Simulation summary

DFT (r2SCAN) gives Li4EuP2 (R-3m) an E_f of -0.96 eV/atom.

DFT (r2SCAN) predicts that Nb7Sr4Na5O24 (R3, no. 146) has an E_f of -2.92 eV/atom.

DFT (PBEsol) gives Ga2Zr (Imma, no. 74) an E_f of -0.64 eV/atom.

r2SCAN+rVV10 predicts that fergusonite yttrium niobate has an E_f of -3.52 eV/atom.

r2SCAN+D4 predicts that Bi3Pt2Rh (P3m1, no. 156) has an E_f of -0.04 eV/atom.

DFT (r2SCAN) predicts that LaSbO2Cl2 (Pm) has an E_f of -2.37 eV/atom.

DFT (r2SCAN) gives Al5RhSc (P4/mmm, no. 123) an E_f of -0.67 eV/atom.

DFT (r2SCAN) predicts that orthorhombic zirconium ruthenium phosphide has an E_f of -1.22 eV/atom.

DFT (r2SCAN) gives RuTc2Si2 (I4mm, no. 107) an E_f of -0.41 eV/atom.

DFT (r2SCAN) gives YbNiC2 (Amm2) an E_f of -0.36 eV/atom.

DFT (r2SCAN) gives Zr4BSe3 (R3m) an E_f of -1.37 eV/atom.

DFT (r2SCAN) gives LiPd7 (Fm-3m) an E_f of -0.16 eV/atom.